At the r²SCAN level, Ni7Cu (Fm-3m) shows a volume per atom of 11 A^3/atom.

At the r²SCAN level, In2MoO6 (#193) shows a density of 6.54 g cm⁻³, a formation energy with respect to competing phases of 286 meV per atom and a cohesive energy of 4.74 eV atom⁻¹.

According to r2SCAN+rVV10, LaMg2MnGaP4 (#8) has a ΔE_f of -0.9 eV atom⁻¹.

According to r2SCAN+U, Sr2LaCoO5 (#5) has a volume per atom of 14 A^3/atom.